Simulation summary

compound  space group  theory  remark  energy of mixing from Hg2NCl and Hg2NI in the P63/mmc structure [meV/atom]
Hg8N4ICl3  P-3m1  DFT (PBEsol)  doubtful: the cell and its end members may not have kept one structure  4.799